First-principles data

Within GGA-PBEsol, a (100) slab of Mg₂ZnN₂ (#12) (thickness t = 18.5 Å) is found to have a surface energy per unit area of 1.3 J m⁻². Within BLYP, a (010) slab of Pd₈AuIn₂ (#71) (thickness t = 10.6 Å) (remark: doubtful: it includes the strain energy of another functional's geometry) is found to have a surface energy per unit area of 0.9 J m⁻². Within r²SCAN, a (001) slab of Nb₂W₂Mo₃ (#12) (thickness t = 14.1 Å) is found to have a surface energy per unit area of 3.5 J m⁻². A (10-10) slab of MgZrSe₂ (#194) (thickness t = 9.6 Å) was studied in SevenNet-l3i5+D3(BJ) (machine-learned potential), where its surface energy per unit area equals 1.0 J m⁻². Within PBEsol+U, a (0001) slab of Cs₂CeCl₆ (#164) (thickness t = 18.0 Å) (remark: doubtful: it includes the strain energy of another functional's geometry) is found to have a surface energy per unit area of 0.1 J m⁻². A (11-20) slab of Tl₃OAt (#194) (thickness t = 10.8 Å) was studied in r²SCAN, where its surface energy per unit area equals 0.2 J m⁻². Within PET-MAD-S 1.6 (machine-learned potential), a (100) slab of Tl₂ZnF₄ (#139) (thickness t = 8.2 Å) is found to have a surface energy per unit area of 0.3 J m⁻². A (110) slab of Nb₅WMn₄ (#123) (thickness t = 4.3 Å) was studied in r²SCAN, where its surface energy per unit area equals 2.7 J m⁻². A (110) slab of FePd₃Cu (#63) (thickness t = 7.6 Å) was studied in EAM (force field), where its surface energy per unit area equals 1.8 J m⁻². Within r2SCAN+SOC, a (110) slab of BaAu₂ (#141) (thickness t = 9.4 Å) (remark: doubtful: it includes the strain energy of another functional's geometry) is found to have a surface energy per unit area of 0.5 J m⁻². Within PET-MAD-S 1.6 (machine-learned potential), a (110) slab of Ir₃InAl₂ (#123) (thickness t = 10.5 Å) is found to have a surface energy per unit area of 1.9 J m⁻². Within r²SCAN, a (0001) slab of Rh (#166) (thickness t = 6.5 Å) is found to have a surface energy per unit area of 2.1 J m⁻². Within LDA, a (001) slab of YIrGa (#62) (thickness t = 11.5 Å) (remark: doubtful: it includes the strain energy of another functional's geometry) is found to have a surface energy per unit area of 1.9 J m⁻². A (110) slab of LiMgPdSn-type TiFeCoSn (thickness t = 4.2 Å) was studied in GGA-PBEsol, where its surface energy per unit area equals 1.9 J m⁻². Within GGA-PBEsol, a (10-10) slab of Ag₂V₃S₆Se (#189) (thickness t = 14.1 Å) is found to have a surface energy per unit area of 1.1 J m⁻². Within GGA-PBEsol, a (010) slab of Pd₈AgZn₂ (#71) (thickness t = 10.3 Å) is found to have a surface energy per unit area of 1.7 J m⁻².